{"compound": "Co3Si", "space_group": "I4/mcm", "system": "(101) surface, 6.0 Å film", "method": "r²SCAN", "magnetic moment per atom [Bohr magnetons per atom]": 1.0}
{"compound": "monoclinic Mn2FePtNiPd7", "space_group": "No. 8", "method": "r²SCAN+rVV10", "magnetic moment per atom [Bohr magnetons per atom]": 1.2}
{"compound": "tetragonal CaLaCo4P4", "space_group": "No. 123", "system": "(101) face, 3.5 Å thick layer", "method": "r²SCAN+SOC", "magnetic moment per atom [Bohr magnetons per atom]": 0.3}
{"compound": "Co2Cu5", "space_group": "R-3m", "system": "(11-20) surface, 5.0 Å film", "method": "LDA", "magnetic moment per atom [Bohr magnetons per atom]": 0.5}